Simulation summary

crystal & space group & system & theory & calculated widest gap near the Fermi level [eV] & calculated gap between filled and empty levels [eV] \\
\hline
Ca₂SnGeSe₄ & P2/m, #10 & - & HSE06 & 1.536 & 1.536 \\
In₂AlP₃ & P3m1, #156 & Sn replacing In (site 3 of 4), 1 in 16 & r²SCAN & 1.219 & 0.000 \\
SnGe₈Si₃ & C2, #5 & - & r²SCAN & 0.429 & 0.429 \\
Cd₄GaP₇ & P1, #1 & far pair & HISS & 0.571 & 0.571 \\